Calculated properties

## hydrolysis of the Si–H bond of the silicon cluster model Si(SiH3)3-H in water, 6 additional explicit water molecules, pure water, direct pathway without an adduct
ωB97M-V/SMD//B3LYP-D4 results
remark: this method missed its lab check
Gibbs energy barrier at 25 °C (largest rise from the reactants or any minimum reached first): 141.6 kJ/mol
log10 of the Eyring rate per bond in s⁻¹ (25 °C, in pure water): -12.0

## cubic In2O3, mercury replacing indium (Hg_In), In sublattice position coordinated by 6 O atoms, mean separation 2.19 Å, total spin magnetization 1 μB (charge state 0), 0 μB (charge state -1)
DD-r2SCAN results
remark: the host also self-traps holes; from an extrapolated curve; such barriers missed their lab check, and real ones can be far lower
classical capture barrier from the configuration-coordinate curves (hole capture at charge -1): 0.56 eV

## regular Sn-Al bond with added F near the interface of amorphous Al2O3 on SnO(001), 0.7 Å from interface 1 on the SnO side
HISS results
remark: one site in one model; one charge is only metastable; the passivant doesn't stay bonded at the defect; the same calculation in HSE06 missed its lab check
transition level above valence band of SnO (+1/-1): -0.05 eV

## Pd(100) slab, initially bare, with Cl surface coverage of 9.9 atoms per square nanometre, A = 1.21 nm² per surface cell
r2SCAN+rVV10 results
remark: its electronic state is in doubt; r2SCAN+rVV10's magnetism here may be an artefact
mean Bader charge (added Cl bonded to 2 Pd): -0.37 e
mean Cl-Pd bond length (added Cl bonded to 2 Pd): 2.392 Å

## amorphous In-Zn mixed oxide with a molar In-to-Zn ratio of 5:1, O atom (neighbours In at 2.13 Å (which has 5 O), In at 2.13 Å (6 O), In at 2.17 Å (4 O), Zn at 2.21 Å (5 O); 2.9 Å from the defect) at an O vacancy with one H 2.3 Å away (charge 0; as H on metal; the missing O was bonded to 3 In; the metals nearest to the vacant site are In at 1.9 Å, In at 2.1 Å, In at 2.2 Å, In at 2.9 Å and In at 3.3 Å)
HSE06 on r2SCAN geometries results
remark: a learned potential made the glass; it may ionize in a larger cell; this form is never the stable one in HSE06
net s spin on the atom (in its PAW sphere): 0.005 electrons
net p spin on the atom (in its PAW sphere): 0.043 electrons

## Pt(acac)2 + SiH2Cl2 → PtH(acac) + SiHCl2OC(CH3)(CHC(CH3)(O)) (gas phase), acac: acetylacetonate
transition-state theory with Eckart tunneling on ωB97M-V//ωB97X-D3(BJ) results
remark: not checked against measurements
log10 of the rate constant in cm³ molecule⁻¹ s⁻¹ (100 °C, high-pressure limit): -29.1
log10 of the rate constant in cm³ molecule⁻¹ s⁻¹ (200 °C, high-pressure limit): -26.0
log10 of the rate constant in cm³ molecule⁻¹ s⁻¹ (300 °C, high-pressure limit): -24.0
log10 of the rate constant in cm³ molecule⁻¹ s⁻¹ (400 °C, high-pressure limit): -22.6

## clean Ge(001)-2×1, reaction AsH2C(CH3)3(g) → AsHC(CH3)3* + H* (dissociative adsorption; AsHC(CH3)3 goes to the Ge atom and H to the Sn atom) at neighbouring atoms of two dimers in one row (bare Ge and bare Sn), 2.56 nm² cell
transition-state theory on rev-vdW-DF2//r2SCAN+rVV10 results
remark: r2SCAN+rVV10 missed its lab check on barriers
log10 of the rate constant of crossing the barrier in s⁻¹ (from the adsorbed state, 300 °C): 7.0
log10 of the rate constant of crossing the barrier in s⁻¹ (from the adsorbed state, 400 °C): 7.8
log10 of the rate constant of crossing the barrier in s⁻¹ (from the adsorbed state, 500 °C): 8.4

## vapor-phase BCl3 addition to WOF4 producing W(BCl2O)ClF4
transition-state theory with Eckart tunneling on CCSD(T)//ωB97X-D3(BJ) results
remark: not checked against measurements; may be far slower at low pressure; its basis overbinds saddles with such heavy atoms, so the barrier is probably too low
log10 of the rate constant in cm³ molecule⁻¹ s⁻¹ (100 °C, high-pressure limit): -22.4
log10 of the rate constant in cm³ molecule⁻¹ s⁻¹ (200 °C, high-pressure limit): -20.7
log10 of the rate constant in cm³ molecule⁻¹ s⁻¹ (300 °C, high-pressure limit): -19.6
log10 of the rate constant in cm³ molecule⁻¹ s⁻¹ (400 °C, high-pressure limit): -18.8

## cubic BN (F-43m), manganese replacing boron (Mn_B), charge 0, spin 2, about D2d symmetry, nucleus: B with 4 N at 1.55 to 1.57 Å, 4.44 Å from the atom with the most spin, mean of 12 alike
DD-PBE0 on HSE06 geometries results
remark: the ground state is unsure
isotropic ¹¹B hyperfine coupling a: 0.02 MHz
axial ¹¹B hyperfine coupling b (A∥ = a + 2b): 0.28 MHz
quadrupole coupling eQVzz/h of ¹¹B: -0.09 MHz
net spin on the atom (in its Voronoi cell): 0.000 electrons

## low-cristobalite SiO2(101) (single-silanol coverage: 4.9 nm⁻²), band of the O-H stretch of hydrogen-bonded OH bonded to Si (the higher in wavenumber of 2 such; one mode per cell) at the reacting site before the step O-Ru(C5H5)(CO)2* + H2O → O-Ru(OH)(CO)2* + CpH (earlier: RuCpEt(CO)2 binds at O-H and loses Et as C2H6), A_cell = 1.6 nm²
rev-vdW-DF2 results
mean length of the stretching bonds: 0.985 Å

## ZrCp(NMe2)3 adsorbed on Si(111), with one Cl on each top Si atom, molecular adsorption, coverage 0.87 nm⁻²
r2SCAN+rVV10 results
remark: not checked against measurements; the gap nearly closes, so it's sensitive to the cell and method
adsorption energy (negative if bound): -0.61 eV

## zircon (ZrSiO4), hydrogen–yttrium complex (H_i–Y_Zr), most stable configuration of each charge state
DD-r2SCAN results
remark: not checked against measurements
relaxation volume (charge 0): 9.7 Å³
slope of the formation energy with tensile biaxial strain in the (001) plane (charge 0): -216 meV/%
slope of the formation energy with tensile strain under uniaxial stress along [100] (charge 0, minimum over orientations): -136 meV/%
slope of the formation energy with tensile strain under uniaxial stress along [100] (charge 0, maximum over orientations): -69 meV/%